Calculated properties

Within transition-state theory on r²SCAN+rVV10, RuO4 adsorbed on a full inhibitor layer of hexanethiol (bound by HexSH → C6H13S* + ½ H2; 6.1 per nm²), less one molecule per cell, on Cu (111), bare (A = 1.48 nm² per cell) (remark: not checked against measurements; with estimated vibrations) is found to have an Arrhenius parameter E_a of molecular desorption at 250 °C of 3.14 eV, a log10 of the attempt frequency for molecular desorption in s⁻¹ at 250 °C of 17.0, a log10(k_des/s⁻¹) for molecular desorption at 150 °C of -20.5, a log10(k_des/s⁻¹) for molecular desorption at 250 °C of -13.3 and a log10(k_des/s⁻¹) for molecular desorption at 350 °C of -8.4.
The chromium interstitial in rhombohedral bismuth(III) telluride was studied in r²SCAN+rVV10 with HSE06 band edges (remark: a lower state may be missing; such peaks were too low in GaN; this method missed its lab check on levels), where its luminescence band maximum for radiative capture of a hole by the defect with charge +1 equals 0.32 eV.
Within ωB97M-V//r²SCAN+rVV10, the ligand transfer F* + AlCl(CH3)2 → CH3* + AlFCl(CH3), which hands CH3 to a top Ga atom (originally bonded to 5 F) on GaF3(01-12) at its fivefold site (surface area of 2.01 nm² per cell) (remark: r2SCAN+rVV10 missed its lab check on barriers) is found to have an energy barrier from the adsorbed state of 0.39 eV, a ΔE_TS (relative to the separated reactants) of -1.88 eV, a reverse barrier from the adsorbed products of 0.86 eV and an overall activation barrier including product desorption (maximum energy increase from any state to a subsequent one) of 2.31 eV.
Within r²SCAN+rVV10 with HSE06 band edges, the magnesium interstitial in In4AsP3 (P-43m) (chemically ordered alloy) (remark: a further charge may be stable; a lower state may be missing) is found to have a highest thermodynamically stable charge state of 2 e and a q_min (lowest stable charge state) of 0.00 e.
gaseous [Y(OiPr)3]2 was studied in PBE0-D3(BJ), where its dipole moment μ equals 0.21 D, its energy of the highest occupied molecular orbital equals -6.98 eV, its calculated HOMO–LUMO gap equals 6.41 eV, its zero-point vibrational energy (ZPVE) equals 1538.3 kJ mol⁻¹, its standard entropy S° at 298 K equals 992 J/(mol K) and its harmonic frequency of the mode with the highest IR intensity equals 1210 cm-1.
the aqueous cleavage of the Si-O bond of Si(CH3)(OH)2-OSiH3 (a cluster model of a low-k organosilicate) by two HF (3 further explicit waters, etchant at 1 mol/L, its parts already together, associative path) was studied in PBE0-D3(BJ)/SMD//B3LYP-D4 (remark: this method missed its lab check; in ωB97M-V/SMD it lies below a neighboring minimum, so is no barrier from that side), where its ΔG‡ for Si-O bond cleavage via TS3 measured from the separated reactants at 25 °C equals 51.0 kJ mol⁻¹.
the gas-phase ion-pair formation e⁻ + CF3CH2CHF2 → CF3CH2CHF⁺ + F⁻ + e⁻ (parent molecule: 1,1,1,3,3-pentafluoropropane) was studied in r²SCAN-D4//ωB97X-D3(BJ) (remark: not checked against measurements), where its E_th (thermochemical, 0 K) equals 10.21 eV.
Within PBEsol + non-self-consistent spin-orbit coupling on rescaled r²SCAN geometries, an isolated [10-10] nanowire with a diameter of 0.63 nm, made of molybdenum monophosphide (P-6m2) (12 atoms/cell, cell formula Mo6P6, 300 K, I ∥ wire axis) (remark: not checked against measurements; partly reconstructed from the ideal cut; gapped, so only thermal carriers conduct and the value is very unsure) is found to have a ballistic conductance of 1.31 G₀, a ballistic conductance per unit cross-sectional area of 0.333 ×10¹⁵ S/m², a ballistic conductance per unit area normalised by its bulk value of 0.537 and a CRTA conductivity divided by the bulk value at identical τ of 0.260.
Within DFT (r2SCAN), an aluminum-for-lanthanum substitution in hexagonal lanthanum(III) oxide (P-3m1) (total magnetic moment 1 μB for q = +1 and 0 μB for q = 0) (remark: the host also self-traps holes; such energies were too low in their lab check) is found to have a vertical hole photoionization energy of the defect in charge state +1 of 0.99 eV.
a free-standing (110) film of 3 cation layers cut from α-PbO2-type (Pbcn) TiO2 (indexed on a 4.5 × 5.5 × 4.9 Å cell, bare) was studied in PBEsol on r²SCAN+rVV10 geometries (remark: not checked against measurements; these methods wrongly put other TiO2 phases below rutile), where its energy above the bulk P42/mnm rutile phase equals 332.7 meV per cation and its bulk energy of the corresponding polymorph with respect to rutile (P42/mnm) equals -23.0 meV per cation.
dissociation of adsorbed AlClI into AlI* and Cl* on Al-terminated Al3Ti(110) was studied in r²SCAN+rVV10//rev-vdW-DF2 (remark: the same calculation in rev-vdW-DF2 missed its lab check), where its energy barrier for the surface reaction from the adsorbed initial state equals 0.45 eV.
Within DFT (r2SCAN), interstitial H at the threading screw (c-type) dislocation in gallium(III) nitride (P63mc) (screw dislocation, b = [0001], line parallel to b, lowest-energy core configuration found, 1 defect per 10.4 Å of dislocation length) (remark: this method missed its lab check in Si) is found to have an E_b to the dislocation (E_b > 0 attractive), E_F − E_VBM = 1.02 eV of 2.07 eV and an E_b to the dislocation (E_b > 0 attractive), E_F − E_VBM = 2.25 eV of 3.39 eV.
Within rev-vdW-DF2 with spin-orbit coupling, ML MoS2 atop polar ML CuInP2S6 (2×2/1×1 interface, polar sheet strained to commensurability, its P toward MoS2, Cu-side contact) (remark: not checked against measurements) is found to have a valence band maximum relative to the vacuum above (at K in the supercell's folded zone) of -6.095 eV, a contribution of layer 1 from the bottom to the valence band maximum of 0.00 %, a contribution of layer 2 from the bottom to the valence band maximum of 100 %, a conduction band edge position at the folded-zone centre, referred to the vacuum above the upper surface of -4.858 eV, a contribution of layer 1 from the bottom to the conduction band minimum of 94 % and a contribution of layer 2 from the bottom to the conduction band minimum of 6 %.
Al-for-Ta substitution in a monoclinic HfO2(001) stack with TaC(001) electrodes on both sides (electrode termination layer at interface 1, bonded to 5 C and 1 O atoms, sheet density 7.5×10¹³/cm²) was studied in hybrid DFT (HSE06) (remark: one site in one model; includes another atom's leaving its site), where its atoms-in-molecules (AIM) net charge on the aluminum atom equals 2.34 e.
Within ωB97M-V//r²SCAN+rVV10, the reaction Sn(HCOO)4* + 4 H* (on O) → Sn vacancy holding 4 H + Sn(HCOO)4(g) at a top Sn atom (originally bonded to 5 O) on clean rutile SnO2(110) surface (surface area of 1.29 nm² per cell) (remark: not checked against measurements; a state may be metastable; sensitive to the slab's thickness; the last uptake includes an O atom's return to its site) is found to have an E_des of the etch product of 3.52 eV.
Within ωB97X-D3(BJ), gaseous Si(OH)2 (name: dihydroxosilicon) is found to have a distance from the Si centre to the nearest ligand O atom of 1.646 angstrom, a longest center-to-ligand Si–O distance of 1.666 angstrom and an O–Si–O interatomic angle of 99 degrees.